{"compound": "Pb4S2SeTe", "space_group": "I-4m2", "system": "at 1.5 GPa", "method": "PBEsol", "cell volume per atom [Å3/atom]": 28}
{"compound": "HfWN", "space_group": "P31m", "method": "MACE-MPA-0 (machine-learned potential)", "c44 [GPa]": 61.87, "Poisson's ratio (Hill)": 0.297, "longitudinal acoustic velocity (polycrystalline average) [km s⁻¹]": 4.058, "speed of sound (shear waves, polycrystal) [km s⁻¹]": 2.182, "elastic Debye temperature θ_D [K]": 303.2}
{"compound": "Rb₂PoI₆", "space_group": "I4/m", "method": "optB86b-vdW", "cell volume per atom [Å3/atom]": 43}
{"compound": "AgAlSe₂", "space_group": "P3m1", "method": "r2SCAN", "wavenumber of the lowest-lying optical phonon at the Brillouin zone centre (negative if imaginary) [cm^-1]": 41.33}
{"compound": "MnCo₂Sn", "space_group": "Fm3̄m", "method": "OFR2", "density of states within about 0.2 eV of the Fermi energy [states/eV per atom]": 0.360, "avg. Fermi velocity v_F [10⁵ m/s]": 5.127, "spin polarisation near the Fermi level [%]": 68.18, "maximum site-projected spin moment [μ_B]": 3.263, "lab value": "ordered moment = 3.6 μB (L2_1, for Mn)"}
{"compound": "FeCo₄Ga₃", "space_group": "P4/mmm", "method": "HSE12s", "net magnetization [μB/atom]": 1.4}
{"compound": "PbZn₄S₃Se₂", "space_group": "C2/m", "method": "PET-MAD-S 1.6 (machine-learned potential)", "wavenumber of the lowest-lying optical phonon at the Brillouin zone centre (negative if imaginary) [cm^-1]": -70.27}
{"compound": "HfZrSSe3", "space_group": "P1", "method": "rVV10", "cell volume per atom [Å3/atom]": 25}